Calculated properties

Q: What does r²SCAN+rVV10 with HSE06 band edges give for the point defect Sb_S in wurtzite cadmium sulfide (growth conditions chosen to minimise the dopant's formation energy, chemical potentials of -0.16 eV (Sb) and -1.57 eV (S) referenced to the elements) (remark: not checked against measurements)?
A: The E_f(q = +2, EF = E_VBM) is 0.66 eV, the E_f(q = +1, EF = E_VBM) is 0.87 eV and the E_f(q = -1, EF = E_VBM) is 2.82 eV.

Task: estimate the r²SCAN with HSE06 band edges result for the point defect Hf_Ge in rutile germanium dioxide (growth conditions chosen to minimise the dopant's formation energy, chemical potentials of -6.07 eV (Hf) and 0 eV (Ge) referenced to the elements) (remark: not checked against measurements).
Answer: E_f(q = 0, EF = E_VBM) 1.40 eV and formation energy for EF in the middle of the band gap 1.40 eV

Task: estimate the r²SCAN with HSE06 band edges result for the point defect Br_O in alpha-alumina (#167) (growth conditions chosen to minimise the dopant's formation energy, chemical potentials of -1.67 eV (Br) and -5.51 eV (O) referenced to the elements) (remark: an unsure finite-size correction; not checked against measurements).
Answer: E_f(q = +3, EF = E_VBM) 0.24 eV

Q: What does r²SCAN+rVV10 with HSE06 band edges give for the point defect P_Te in α-molybdenum ditelluride (growth conditions chosen to minimise the dopant's formation energy, chemical potentials of -0.53 eV (P) and 0 eV (Te) referenced to the elements) (remark: not checked against measurements)?
A: The E_f(q = 0, EF = E_VBM) is 1.36 eV, the E_f(q = -1, EF = E_VBM) is 1.64 eV and the formation energy for EF in the middle of the band gap is 1.04 eV.

Q: What does r²SCAN+rVV10 with HSE06 band edges give for the point defect Al_i in monoclinic arsenic triselenide (under the most favourable growth conditions for the dopant, Δμ_Al = -2.13 eV relative to the elemental phase) (remark: a lower state may be missing; not checked against measurements)?
A: The E_f(q = +3, EF = E_VBM) is -0.14 eV, the E_f(q = +1, EF = E_VBM) is 1.27 eV and the formation energy for EF in the middle of the band gap is 2.27 eV.

Task: estimate the r²SCAN+rVV10 with HSE06 band edges result for Al on W's site in 2H-WS2 (P63/mmc) (in the growth that favours it most, with chemical potentials relative to the elements of -3.15 eV for Al and -2.74 eV for W) (remark: the defect may not keep this charge in a larger cell; not checked against measurements).
Answer: E_f(q = +1, EF = E_VBM) 3.74 eV

Task: estimate the r²SCAN with HSE06 band edges result for Ag on La's site in hexagonal La2O3 (P-3m1) (in the growth that favours it most, with chemical potentials relative to the elements of 0 eV for Ag and -7.53 eV for La) (remark: not checked against measurements).
Answer: E_f(q = -4, EF = E_VBM) 15.59 eV and formation energy for EF in the middle of the band gap 0.44 eV

Task: estimate the r²SCAN with HSE06 band edges result for the point defect Al_i in tetragonal lead titanate (under the most favourable growth conditions for the dopant, Δμ_Al = -4.23 eV relative to the elemental phase) (remark: a lower state may be missing; not checked against measurements).
Answer: E_f(q = +3, EF = E_VBM) -2.50 eV, E_f(q = +2, EF = E_VBM) 0.26 eV and formation energy for EF in the middle of the band gap 2.09 eV